Computed values

Compound; System; Theory; Remark; Core-level Cl 2p3/2 binding-energy shift (relative to Cl bonded to Nb in gaseous NbCl5, a mean over 5 such atoms) [eV]; Initial-state part of the Cl 2p3/2 shift (relative to Cl bonded to Nb in gaseous NbCl5, a mean over 5 such atoms) [eV]; Final-state (screening) part of the Cl 2p3/2 shift (relative to Cl bonded to Nb in gaseous NbCl5, a mean over 5 such atoms) [eV]
amorphous HfO2 surface at a coverage of 6.7 OH per nm²; Cl atom (bonded to Nb, and to Hf of the surface) of intact adsorbed NbCl5, coverage 0.84 per nm²; r²SCAN ΔSCF on r²SCAN+rVV10 geometries; "not checked against measurements; one small patch, and a learned potential made the glass; a bond of the surface opens"; -2.66; -1.92; -0.74